Calculated properties

monoclinic ZrO2 (P21/c), S on O's site, charge -1, spin 1/2, on the O site with 3 Zr at a mean 2.09 Å, about C1 symmetry, nucleus: Zr with 7 O at 2.03 to 2.32 Å, 4.0 Å from the atom with the most spin by HSE => net spin on the atom (in its Voronoi cell) 0.026 electrons, net s spin on the atom (in its PAW sphere) 0.002 electrons, net d spin on the atom (in its PAW sphere) 0.020 electrons